According to r²SCAN, Ba2 Fe1 O6 Re1 (P63mc, no. 186) has a density of 7.43 g/cm^3, a cohesive energy of the solid of 5.72 eV per atom and a total DOS at the Fermi energy of 0.278 per eV per atom. At the r²SCAN level, Cs2RbRhF6 (Fm-3m) shows a density of 4.77 g/cm^3, a ΔE vs. competing phases of -28 meV/atom and a cohesive energy of the solid of 3.92 eV per atom. According to GGA-PBE, Y2HgF7 (P-1) has a density of 5.61 g/cm^3, a ΔE vs. competing phases of 42 meV/atom and a cohesive energy of the solid of 5.16 eV per atom. At the r2SCAN+rVV10 level, Bi2 Co1 Cu1 O6 (R3, no. 146) shows a density of 9.33 g/cm^3, a ΔE vs. competing phases of 49 meV/atom, a cohesive energy of the solid of 4.29 eV per atom and a total DOS at the Fermi energy of 0.06 per eV per atom. According to r²SCAN, O3 U1 (P2/m, no. 10) has a density of 6.40 g/cm^3, a ΔE vs. competing phases of 9 meV/atom and a cohesive energy of the solid of 6.71 eV per atom. Experimentally, O3 U1 (ϑ, hexagonal) has a density of 7.37 g/cm³ (X-ray density, X-ray diffraction). At the r²SCAN level, B3 Mo1 P5 (P3m1, no. 156) (NM calculation) shows a density of 3.97 g/cm^3, a cohesive energy of the solid of 5.02 eV per atom and a total DOS at the Fermi energy of 0.031 per eV per atom. At the r²SCAN level, Ca1 O7 W2 (Cmc21, no. 36) shows a density of 6.53 g/cm^3, a ΔE vs. competing phases of 70 meV/atom and a cohesive energy of the solid of 6.37 eV per atom. According to r²SCAN, O2 Rb1 Tm1 (R-3m, no. 166) has a density of 7.26 g/cm^3 and a ΔE vs. competing phases of -108 meV/atom. According to r2SCAN+rVV10, hexagonal Ge2Sb2Te5 has a density of 6.34 g/cm^3, a ΔE vs. competing phases of 17 meV/atom and a cohesive energy of the solid of 3.00 eV per atom. As measured, Ge2Sb2Te5 (P-3m1) has a density of 6.441 g/cm³ (trigonal, X-ray density). According to r²SCAN, Be1 Co8 La1 Si4 (I4/mcm, no. 140) has a density of 7.18 g/cm^3, a cohesive energy of the solid of 5.01 eV per atom and a total DOS at the Fermi energy of 0.618 per eV per atom. At the r²SCAN level, N2 Se1 Th2 (P-3m1, no. 164) shows a density of 9.32 g/cm^3, a ΔE vs. competing phases of -305 meV/atom and a cohesive energy of the solid of 7.00 eV per atom. When it is measured, the density is 9.43 g/cm³ (Ce2O2S type, X-ray density, X-ray diffraction). According to r²SCAN, Bi2 Sn1 Te4 (R-3m, no. 166) has a density of 7.09 g/cm^3 and a cohesive energy of the solid of 2.69 eV per atom. Experimentally, it has a density of 7.49 g/cm³ (trigonal, calculated from lattice parameters). At the r²SCAN level, CuSiS (P-3m1) shows a density of 3.84 g/cm^3, a cohesive energy of the solid of 4.08 eV per atom and a total DOS at the Fermi energy of 0.056 per eV per atom. According to r2SCAN+rVV10, RbZn2GaAs3 (P42/mmc) has a density of 5.03 g/cm^3, a ΔE vs. competing phases of 30 meV/atom, a cohesive energy of the solid of 2.76 eV per atom and a total DOS at the Fermi energy of 0.20 per eV per atom. At the r2SCAN+U level, Au1 Cr1 F6 K2 (I4/mmm, no. 139) shows a density of 4.44 g/cm^3 and a ΔE vs. competing phases of 157 meV/atom. At the r²SCAN level, RuPtGa2 (Fm-3m) shows a density of 12.93 g/cm^3, a cohesive energy of the solid of 4.89 eV per atom and a total DOS at the Fermi energy of 0.35 per eV per atom.